a-HfO₂ (6.7 OH/nm²), Nb atom (bonded to 5 Cl, and to O of the surface) of intact adsorbed NbCl5, coverage 0.84 per nm²
functional: r²SCAN on r²SCAN+rVV10 geometries
remark: one small patch, and a learned potential made the glass; a bond of the surface opens; less sure, as electrons probably drifted into a level that the hole pulls down
Bader atomic charge q(Nb) in the core-hole final state, hole charge counted: 2.25 e
extra electrons in the adsorbate's Bader volumes with the core hole relative to the ground state (overestimate of charge transfer): 0.34

bare (0001)-oriented β-Si₃N₄ surface, C atom (bonded to O and Co, and to N of the surface; one of 2 alike) of intact adsorbed CoCp(CO)2, coverage 0.67 per nm²
functional: r²SCAN on r²SCAN+rVV10 geometries
remark: the surface is metastable, as it has a lower form; less sure, as electrons probably drifted into a level that the hole pulls down
Bader atomic charge q(C) in the core-hole final state, hole charge counted: 0.09 e
extra electrons in the adsorbate's Bader volumes with the core hole relative to the ground state (overestimate of charge transfer): 1.07

polar orthorhombic (Pca21) HfO2 with Al on 6.25% of the cation sites and Mo on 3.12% of the cation sites, stress-free, one quasi-random Hf29Al2MoO64 cell
functional: DFT (LDA)
remark: not checked against measurements
unit-cell dimension a: 5.181 Å
lattice constant b: 4.944 Å
cell length c: 4.978 Å

α-Al₂O₃ (0001) (hydroxylated, bridging OH: 15.3 nm⁻²), Al atom (bonded to 3 H and N, and to O of the surface) of intact adsorbed AlH3(NEtMe2), coverage 0.73 per nm²
functional: r²SCAN ΔSCF on r²SCAN+rVV10 geometries
remark: its lab check passed, but had no case like this
XPS chemical shift of Al 2p3/2 from the substrate component: -0.16 eV
Al 2p3/2 XPS shift due to initial-state effects, measured from the substrate's own peak: -0.01 eV
relaxation contribution to the Al 2p3/2 chemical shift with respect to the substrate peak: -0.15 eV

O vacancy in amorphous Ga–Zn–O with a cation ratio Ga:Zn of 1:1, mean over sites
functional: DFT (r2SCAN)
remark: a learned potential made the glass; not checked against measurements; the RPA puts such levels lower in energy
(2+/0) transition level below the conduction band: 0.09 eV
energy separation E_C − E_T for the +2/0 transition, each charge state having made any downhill hop: -0.08 eV

β-Ga₂O₃ (C2/m), S–S complex (S_{O}–S_{O}), charge +2, on the O site with 3 Ga at 1.84 to 1.94 Å, atom: S with 1 S at 2.06 Å and 3 Ga at 2.27 to 2.60 Å, part of the defect
functional: HSE06 ΔSCF on r²SCAN geometries
remark: such values missed their lab check, which had only other elements
ΔE_B(S 2p) relative to S_O (q = 0): 2.56 eV

protolytic elimination of CH₄ from Ti(CH₃)Cl₃ + CH₃OH to form Ti(CH₃O)Cl₃ in the gas phase
functional: transition-state theory with Eckart tunneling on PW6B95-D3(BJ)//ωB97X-D3(BJ)
remark: the same calculation in ωB97M-V missed its lab check on rates
log10 k_HPL at 100 °C (k in cm³/molecule/s): -19.3
log10 k_HPL at 200 °C (k in cm³/molecule/s): -18.4
log10 k_HPL at 300 °C (k in cm³/molecule/s): -17.8
log10 k_HPL at 400 °C (k in cm³/molecule/s): -17.3

TiSi (Pnma), interstitial P, most stable site, P next to 4 Ti and 4 Si, P taken from P2 gas
functional: DFT (r2SCAN)
remark: not checked against measurements
E_sol (no ZPE): 2.09 eV
ZPE-corrected solution energy: 2.13 eV

θ-CuAl₂ (211) twin boundary with Mg replacing Al, 1.36 solute atoms per nm²
functional: DFT (r2SCAN)
remark: not checked against measurements; may include another fault beside the boundary
energy of segregation from the same kind of site in bulk CuAl₂ to the most stable site (negative if bound): -0.30 eV

an adatom of Sb on free-standing monolayer GaSe
functional: hybrid DFT (HSE06)
remark: a charge is only barely stable
equilibrium charge state at midgap: 0.00 e
highest stable charge state: 1 e
lowest stable charge state: -1 e

a-InGaZnO (In:Ga:Zn = 4:1:1), O atom (bonded to 2 In and 1 Zn; 2.61 Å from the defect) at an O vacancy holding two H (charge 0; as two H on metals; the missing O was bonded to 3 In; nearest metals In at 2.1 Å, In at 2.2 Å, In at 2.2 Å, In at 3.0 Å and In at 3.4 Å)
functional: LAK on r²SCAN geometries
remark: such values missed their lab check; a learned potential made the glass
electric quadrupole coupling constant C_Q of the O-17 nucleus: 6.06 MHz

MoCl₅(ads) → MoCl₄(ads) + Cl(ads) on Mo(321) at a CO precoverage of 7.2 nm⁻², 1.11 nm² cell
functional: RPBE//rev-vdW-DF2
remark: the layer rearranges into a higher form than its reference, and a lower one may exist; it may split as it lands
E_TS − E_IS, with the adsorbed reactant as initial state: 0.30 eV